According to r²SCAN, a substitutional strontium impurity at the hafnium site (Sr_{Hf}) in o-HfO2 (Pca2_1) (total magnetic moment 2 μB for q = +2 and 1 μB for q = +1, metastable configuration at q = +1) (remark: the same atoms are lower as another defect; one charge would lose its carrier to a band; such energies were too low in their lab check) has a vertical emission energy for recombination of a conduction band electron with the defect in charge state +2 of 3.96 eV and a vertical absorption energy for exciting a valence band electron to the defect at charge +2 of 0.98 eV.
At the HSE06 level, the sulfur–sulfur complex (S_{Si}–S_{Si}) in diamond cubic Si (net magnetization 1 μB (q = +1), 0 μB (q = 0)) (remark: depends on the cell's size; such energies were too low in their lab check) shows a vertical emission energy for recombination of a conduction band electron with the defect in charge state +1 of 0.09 eV, a vertical photoionization energy for electron emission from charge state 0 of 0.12 eV, a vertical luminescence energy for valence-band hole capture, initial defect charge 0 of 1.02 eV and a vertical absorption energy for exciting a valence band electron to the defect at charge +1 of 1.04 eV.
At the r²SCAN level, a substitutional cobalt impurity at the aluminum site (Co_{Al}) in sapphire (Al2O3) (net magnetization 3 μB (q = -1), 2 μB (q = -2)) (remark: such energies were too low in their lab check) shows a vertical emission energy for recombination of a conduction band electron with the defect in charge state -1 of 0.36 eV, a vertical photoionization energy for electron emission from charge state -2 of 2.52 eV, a vertical luminescence energy for valence-band hole capture, initial defect charge -2 of 4.63 eV and a vertical absorption energy for exciting a valence band electron to the defect at charge -1 of 6.79 eV.
According to DD-r²SCAN, interstitial H next to interstitial O in 4H-SiC (P63mc) (net spin 1 μB at charge 0 and 0 μB at charge -1, in a metastable form at charge 0) (remark: one charge is never the lowest (negative U); such values missed their lab check) has a vertical emission energy for recombination of a conduction band electron with the defect in charge state 0 of 1.98 eV, a vertical photoionization energy for electron emission from charge state -1 of 3.18 eV, a vertical luminescence energy for valence-band hole capture, initial defect charge -1 of 0.33 eV and a vertical absorption energy for exciting a valence band electron to the defect at charge 0 of 1.53 eV.
According to HSE06, Rh on Hf's site in HfZrO4 (Pc) (net spin 0 μB at charge -1 and 1 μB at charge -2) (remark: such energies were too low in their lab check) has a vertical emission energy for recombination of a conduction band electron with the defect in charge state -1 of 0.53 eV and a vertical photoionization energy for electron emission from charge state -2 of 3.44 eV.
According to HSE06, the manganese–vacancy complex (Mn_{Ga}–v_{N}) in wurtzite GaN (P6_3mc) (total magnetic moment 4 μB for q = +1 and 5 μB for q = 0, metastable configuration at q = +1) (remark: such energies were too low in their lab check) has a vertical emission energy for recombination of a conduction band electron with the defect in charge state +1 of 1.60 eV, a vertical photoionization energy for electron emission from charge state 0 of 3.00 eV, a vertical luminescence energy for valence-band hole capture, initial defect charge 0 of 0.21 eV and a vertical absorption energy for exciting a valence band electron to the defect at charge +1 of 1.61 eV.
At the HISS level, a substitutional nitrogen impurity at the oxygen site (N_{O}) in hexagonal La2O3 (P-3m1) (net magnetization 0 μB (q = +5), 1 μB (q = +4)) (remark: an unsure charge correction; such values missed their lab check) shows a vertical emission energy for recombination of a conduction band electron with the defect in charge state +5 of 2.87 eV.
At the HSE06 level, the oxygen–vacancy complex (O_{N}–v_{N}) in β-Si3N4 (at N sites with 3 Si neighbors (average 1.73 Å) and 3 Si neighbors (average 1.74 Å), spin moment 1 μB in the -1 charge state and 0 μB in the -2 charge state) (remark: such energies were too low in their lab check) shows a vertical emission energy for recombination of a conduction band electron with the defect in charge state -1 of 0.70 eV, a vertical photoionization energy for electron emission from charge state -2 of 2.59 eV, a vertical luminescence energy for valence-band hole capture, initial defect charge -2 of 3.18 eV and a vertical absorption energy for exciting a valence band electron to the defect at charge -1 of 5.06 eV.
According to HISS, the fluorine–fluorine complex (F_{O}–F_{i}) in InGaZnO4 (P2/m) (cation-ordered structure, O site coordinated by 2 Ga + 2 Zn, average distance 1.99 Å, total magnetic moment 2 μB for q = +2 and 1 μB for q = +1, metastable configuration for q = +1) (remark: such values missed their lab check) has a vertical emission energy for recombination of a conduction band electron with the defect in charge state +2 of 2.00 eV and a vertical absorption energy for exciting a valence band electron to the defect at charge +2 of 2.04 eV.
At the HISS level, a substitutional calcium impurity at the indium site (Ca_{In}) in bixbyite In2O3 (Ia-3) (In site with O coordination number 6 and average bond distance 2.18 Å, supercell moment 2 μB for charge +1, 1 μB for charge 0) (remark: the same atoms are lower as another defect; such values missed their lab check) shows a vertical emission energy for recombination of a conduction band electron with the defect in charge state +1 of 1.27 eV.
According to HISS, Al on Si's site next to interstitial F in α-quartz SiO2 (P3221) (net spin 1 μB at charge -1 and 0 μB at charge -2) (remark: it has rearranged away from the named sites; the pair isn't bound at some charges; such values missed their lab check) has a vertical emission energy for recombination of a conduction band electron with the defect in charge state -1 of 2.70 eV, a vertical photoionization energy for electron emission from charge state -2 of 6.59 eV, a vertical luminescence energy for valence-band hole capture, initial defect charge -2 of 2.39 eV and a vertical absorption energy for exciting a valence band electron to the defect at charge -1 of 6.28 eV.
According to DD-r²SCAN, the nitrogen–vacancy complex (N_{O}–v_{Ga}) in beta-Ga2O3 (Ga site with 4 O neighbours at a mean 1.84 Å and O site with 3 Ga neighbours at a mean 1.87 Å, magnetic moment 1 μ_B at q = -1 and 0 μ_B at q = -2, metastable configuration at q = -2) (remark: one charge is never the lowest (negative U); the host also self-traps holes; such values missed their lab check) has a vertical luminescence energy for valence-band hole capture, initial defect charge -2 of 2.78 eV.
According to r²SCAN, a substitutional niobium impurity at the zirconium site (Nb_{Zr}) in monoclinic ZrO2 (net magnetization 1 μB (q = 0), 2 μB (q = -1)) (remark: the host also self-traps holes; such energies were too low in their lab check) has a vertical luminescence energy for valence-band hole capture, initial defect charge -1 of 2.97 eV.
According to HISS, an interstitial rhodium atom (Rh_{i}) in cubic GaAs (net magnetization 2 μB (q = +1), 1 μB (q = 0)) (remark: such values missed their lab check) has a vertical emission energy for recombination of a conduction band electron with the defect in charge state +1 of 0.56 eV, a vertical photoionization energy for electron emission from charge state 0 of 0.94 eV, a vertical luminescence energy for valence-band hole capture, initial defect charge 0 of 0.78 eV and a vertical absorption energy for exciting a valence band electron to the defect at charge +1 of 1.16 eV.